DFT results

Within r²SCAN+rVV10, m-ZrO2 (space group P21/c) with substitutional Gd at 3.12% of cation sites and F at 1.56% of anion sites (cell and ions relaxed to zero stress, single Zr31GdO63F SQS cell) is found to have an average Born effective charge of Gd of 4.00 e, an average Born effective charge of Zr of 5.29 e, an average Born effective charge of O of -2.64 e and an average Born effective charge of F of -1.55 e.
polar orthorhombic (space group No. 29) HfO2 co-substituted with Gd (6.25% of cation sites) and Ce (3.12% of cation sites) plus compensating O-site vacancies (1.56% of O sites) (cell and ions relaxed to zero stress, single Hf29Gd2CeO63 SQS cell) was studied in r²SCAN+rVV10, where its average Born effective charge of Gd equals 4.05 e, its average Born effective charge of Hf equals 5.19 e, its average Born effective charge of Ce equals 5.24 e and its average Born effective charge of O equals -2.60 e.